First-principles data

When the reaction Sn-O-H* + ZrCl4 → Sn-O-ZrCl3* + HCl (next cycle's ligand exchange; following O-H* + SnCl4 → O-SnCl3* + HCl and then O-SnCl3* + H2O → O-SnCl2(OH)* + HCl and then O-SnCl2(OH)* + H2O → O-SnCl(OH)2* + HCl and then O-SnCl(OH)2* + H2O → O-Sn(OH)3* + HCl; the grafted Sn is bonded to one O and one OH of the surface) on α-cristobalite SiO2(101) with a single-silanol density of 4.9 nm⁻² (1.63 nm² supercell) is calculated with rev-vdW-DF2//r²SCAN+rVV10 (remark: not checked against measurements; includes a rearrangement of the surface; the starting surface has a lower form), the pre-reaction adsorption energy (negative = energetically favorable) is -1.59 eV.